Calculated properties

ordered Mg0.6Zn0.4S0.2Te0.8 [#160]
functional: PET-OMAD-S (machine-learned potential)
lowest optical phonon at the zone centre (negative if imaginary): 24.34 cm⁻¹

CrFeAl [#107]
functional: SevenNet-l3i5 (machine-learned potential)
remark: doubtful: it relaxed to a cell whose proportions differ from the given one's by over 8%
lowest optical phonon at the zone centre (negative if imaginary): 192.2 cm⁻¹

Rb2SnCl4I2 [I4/mmm]
functional: MACE-MPA-0 (machine-learned potential)
lowest optical phonon at the zone centre (negative if imaginary): -28.32 cm⁻¹

CO2 [#136], P = 3 GPa
functional: HSE06+D3
lowest optical phonon at the zone centre (negative if imaginary): 126.0 cm⁻¹

NiCu7 [#139]
functional: GFN1-xTB (tight binding)
lowest optical phonon at the zone centre (negative if imaginary): 72.06 cm⁻¹

Pt7Si [#225]
functional: PET-OMat-S (machine-learned potential)
lowest optical phonon at the zone centre (negative if imaginary): -133.9 cm⁻¹

AgCu4Sn [#216]
functional: SevenNet-l3i5 (machine-learned potential)
lowest optical phonon at the zone centre (negative if imaginary): 65.01 cm⁻¹

Ti3V3MoCo [#148]
functional: MACE-MPA-0 (machine-learned potential)
lowest optical phonon at the zone centre (negative if imaginary): 87.95 cm⁻¹

CsBiS2 [#160]
functional: PET-MAD-S 1.6 (machine-learned potential)
lowest optical phonon at the zone centre (negative if imaginary): 36.83 cm⁻¹

SrZrN2 [#166]
functional: SevenNet-0 (machine-learned potential)
lowest optical phonon at the zone centre (negative if imaginary): 72.69 cm⁻¹

CoNi4Cu3 [#65]
functional: EAM (force field)
lowest optical phonon at the zone centre (negative if imaginary): 125.6 cm⁻¹

Ti6Bi2P [#189]
functional: MACE-MPA-0 (machine-learned potential)
lowest optical phonon at the zone centre (negative if imaginary): 81.89 cm⁻¹

Hf4CrC2Te [#187]
functional: PET-OMat-S (machine-learned potential)
lowest optical phonon at the zone centre (negative if imaginary): 50.66 cm⁻¹

1T-HfSe2 [#164]
functional: r2SCAN+D3(BJ)
lowest optical phonon at the zone centre (negative if imaginary): 106.6 cm⁻¹

SrFe2O4 [#74]
functional: SevenNet-l3i5 (machine-learned potential)
lowest optical phonon at the zone centre (negative if imaginary): -66.42 cm⁻¹

Nb2WRe5 [Imm2]
functional: MACE-MPA-0 (machine-learned potential)
lowest optical phonon at the zone centre (negative if imaginary): 34.47 cm⁻¹

WHf2Si2C5 [R3m]
functional: PET-OMAD-S (machine-learned potential)
lowest optical phonon at the zone centre (negative if imaginary): 35.68 cm⁻¹

CrMnIrNi [#47]
functional: PET-OMat-S (machine-learned potential)
remark: not the ground state
lowest optical phonon at the zone centre (negative if imaginary): 133.2 cm⁻¹

Rb2CuMnCl6 [#164]
functional: MACE-MPA-0 (machine-learned potential)
lowest optical phonon at the zone centre (negative if imaginary): -40.35 cm⁻¹

Ru4Ni5Pt [#38]
functional: PET-OMat-S (machine-learned potential)
lowest optical phonon at the zone centre (negative if imaginary): 96.67 cm⁻¹

Mg4Co [#72]
functional: PET-OMat-S (machine-learned potential)
lowest optical phonon at the zone centre (negative if imaginary): 58.89 cm⁻¹

MgSiO3 [#14], +3% isotropic strain within the (100) plane
functional: PBEsol
lowest optical phonon at the zone centre (negative if imaginary): 66.40 cm⁻¹

V4Fe4Zn3Cu [I4mm]
functional: SevenNet-0 (machine-learned potential)
lowest optical phonon at the zone centre (negative if imaginary): 76.18 cm⁻¹

FeRh4ZnPb2 [#123]
functional: r2SCAN
lowest optical phonon at the zone centre (negative if imaginary): 80.63 cm⁻¹